Simulation summary

crystal, system, functional, remark, ΔH_rxn(298 K) [eV]
reaction Ni(acac)2(g) + 5 AlH(CH3)2(g) → NiAl3(s) + 2 Al(acac)(CH3)2(g) + 5/2 H2(g) + 6 CH3(g), acac: acetylacetonate, CCSD(T) with measured sublimation enthalpies and rev-vdW-DF2's formation energy of the solid, -, 1.83
reaction Cu(hfac)2(g) + 5 H2(g) + 8 O2(g) → Cu(s) + 10 CO2(g) + 12 HF(g), hfac: hexafluoroacetylacetonate, ωB97M(2) with measured sublimation enthalpies, the same calculation in ωB97M-V missed its lab check, -41.54
reaction W(C6H6)2(g) + 15 O3(g) → W(s) + C6H6(g) + 6 CO2(g) + 15 O2(g) + 3 H2O(g), -, ωB97M-V with measured sublimation enthalpies, this method missed its lab check, -63.38
reaction 2 Ni(acac)2(g) + 7 Al(CH3)3(g) → Ni2Al3(s) + 4 Al(acac)(CH3)2(g) + 13/4 C2H4(g) + 13/2 CH4(g), acac: acetylacetonate, ωB97M(2) with measured sublimation enthalpies and rev-vdW-DF2's formation energy of the solid, the same calculation in ωB97M-V missed its lab check, -11.86